DFT results

We ran r2SCAN+rVV10 on a lone Mo atom adsorbed on Ag(111) with both in-plane lattice constants expanded by 3% (remark: not checked against measurements) and found that its adatom migration barrier for hopping in the most favorable direction is 0.036 eV.

We ran GGA-PBEsol on a single Ti adatom on Mo(110) under 3% of biaxial tension (remark: not checked against measurements) and found that its adatom migration barrier for hopping in the most favorable direction is 0.306 eV.

When a lone tantalum adatom on otherwise adsorbate-free β-Si3N4(0001) is calculated with GGA-PBEsol (remark: the same calculation in r2SCAN+rVV10 missed its lab check on barriers; the surface is metastable, as it has a lower form), the adatom migration barrier for hopping in the most favorable direction is 3.627 eV.

We ran RPBE on a single B adatom on Ti(0001) (remark: the same calculation in r2SCAN+rVV10 missed its lab check on barriers; the adatom is metastable, as it's lower once it enters or rearranges the surface) and found that its adatom migration barrier for hopping in the most favorable direction is 0.234 eV.

We ran RPBE on a single Ru adatom on Cu(111) with a quarter monolayer of Cl (remark: not checked against measurements; the search for paths was incomplete; the adatom is metastable, as it's lower once it enters or rearranges the surface; the added element's arrangement is assumed) and found that its adatom migration barrier for hopping in the most favorable direction is 0.407 eV.

We ran r2SCAN+rVV10 on a single Ti adatom on graphene under 1.5% of biaxial tension (remark: this method missed its lab check on barriers) and found that its adatom migration barrier for hopping in the most favorable direction is 0.381 eV.

When S/Pd(100) (single adatom) is calculated with GGA-PBEsol (remark: the same calculation in r2SCAN+rVV10 missed its lab check on barriers), the adatom migration barrier for hopping in the most favorable direction is 1.389 eV.

When a single Ta adatom on W(110) under 1.5% of biaxial compression is calculated with r2SCAN+rVV10 (remark: not checked against measurements), the adatom migration barrier for hopping in the most favorable direction is 0.724 eV.

When a single Pt atom adsorbed on Ru(0001) at a biaxial strain of −3% is calculated with RPBE (remark: not checked against measurements), the adatom migration barrier for hopping in the most favorable direction is 0.186 eV.

We ran RPBE on the Ru adatom on pseudomorphic 2 ML Ti/Ta(110) (remark: not checked against measurements; the added element's arrangement is assumed) and found that its adatom migration barrier for hopping in the most favorable direction is 0.361 eV and its E_a (exchange mechanism, adatom with surface atom) is 1.146 eV.

When a single silver adatom supported on monolayer HfS2 in the 1T phase is calculated with HSE06//r2SCAN+rVV10 (remark: the same calculation in r2SCAN+rVV10 missed its lab check on barriers; the program warned about an electronic state; may depend on the cell and k-mesh), the adatom migration barrier for hopping in the most favorable direction is 0.135 eV.

When a single nickel adatom on a bare RuO2(110) surface is calculated with rev-vdW-DF2 (remark: the same calculation in r2SCAN+rVV10 missed its lab check on barriers), the adatom migration barrier for hopping in the most favorable direction is 0.370 eV and the hopping diffusion barrier along the second easiest direction is 1.433 eV.

When a single vanadium adatom on the clean tantalum-terminated (0001) surface of θ-TaN is calculated with r2SCAN+rVV10 (remark: this method missed its lab check on barriers; the slab's magnetism may be an artefact), the adatom migration barrier for hopping in the most favorable direction is 0.139 eV.

When a single Ge adatom on clean α-Al2O3(0001) is calculated with rev-vdW-DF2 (remark: the same calculation in r2SCAN+rVV10 missed its lab check on barriers), the adatom migration barrier for hopping in the most favorable direction is 0.361 eV.

We ran HSE06//r2SCAN+rVV10 on Ta/Ge(100)-p(2×2) (single adatom, clean surface with buckled dimers) (remark: the same calculation in r2SCAN+rVV10 missed its lab check on barriers; it lies within the top layers, so is no ordinary adatom; the program warned about an electronic state; assumes that the spin changes freely along the path) and found that its adatom migration barrier for hopping in the most favorable direction is 2.189 eV.

When a single Sn adatom on Ni(100) is calculated with RPBE (remark: the same calculation in r2SCAN+rVV10 missed its lab check on barriers), the adatom migration barrier for hopping in the most favorable direction is 0.447 eV.

When Mg/Pt(100) (single adatom) is calculated with GGA-PBEsol (remark: the same calculation in r2SCAN+rVV10 missed its lab check on barriers), the adatom migration barrier for hopping in the most favorable direction is 0.763 eV and the E_a (exchange mechanism, adatom with surface atom) is 1.104 eV.

We ran HSE06//r2SCAN+rVV10 on one Ge adatom on a single-layer h-BN sheet (remark: the same calculation in r2SCAN+rVV10 missed its lab check on barriers) and found that its adatom migration barrier for hopping in the most favorable direction is 0.284 eV.

When Ta/Re(0001) (single adatom) is calculated with r2SCAN+rVV10 (remark: this method missed its lab check on barriers), the adatom migration barrier for hopping in the most favorable direction is 0.235 eV.

When an isolated Co adatom on Al(111) with 25% Ga in the top layer is calculated with RPBE (remark: not checked against measurements; the adatom is metastable, as it's lower once it enters or rearranges the surface; functionals disagree on its spin; the added element's arrangement is assumed), the adatom migration barrier for hopping in the most favorable direction is 0.365 eV and the E_a (exchange mechanism, adatom with surface atom) is 0.150 eV.

We ran GGA-PBEsol on a single Ga adatom on the uncovered anatase TiO2(101) surface (remark: the same calculation in r2SCAN+rVV10 missed its lab check on barriers) and found that its adatom migration barrier for hopping in the most favorable direction is 0.400 eV.

We ran RPBE on an individual zinc atom adsorbed on TiN(111) with a full fluorine adlayer continuing the nitrogen sublattice (remark: the same calculation in r2SCAN+rVV10 missed its lab check on barriers; a barrier under about 0.01 eV isn't resolved; an idealized termination) and found that its adatom migration barrier for hopping in the most favorable direction is 0.008 eV.

We ran RPBE on Mg/Fe(100) (single adatom) (remark: the same calculation in r2SCAN+rVV10 missed its lab check on barriers) and found that its adatom migration barrier for hopping in the most favorable direction is 0.234 eV and its E_a (exchange mechanism, adatom with surface atom) is 0.629 eV.

When N/Rh(100) (single adatom) is calculated with GGA-PBEsol (remark: the same calculation in r2SCAN+rVV10 missed its lab check on barriers), the adatom migration barrier for hopping in the most favorable direction is 0.696 eV.